Calculations on the neutral point defect Cu_Fe in tetragonal Ti2FePt2CuAl2 (No. 115) (32-atom simulation cell) with PBEsol+DMFT yield a maximum PM-phase persistent d-shell moment of 1.504 μB and a max. instantaneous d moment of 2.072 μB.
Calculations on tetragonal Zr4Al(110) (No. 87) (film 9.9 angstroms in thickness) with r2SCAN yield an average distance from each atom to its closest neighbor of 2.982 Å, a vertical distance between the film's topmost and bottommost nuclei of 8.604 Å and a shortest interatomic distance of 2.944 Å.